Calculated properties

formula	symmetry	case	functional	result
YNiCuZn	R3m	(11-20) surface, 4.1 Å film	hybrid DFT (HSE06)	calculated bandgap energy 0.0 eV
Ba₆IrPt₂	R3̄	Y-for-Ba substitution (Y_Ba), 1 of 24 replaced	r2SCAN+SOC	density of states within about 0.4 eV of the Fermi energy 0.644 states/eV per atom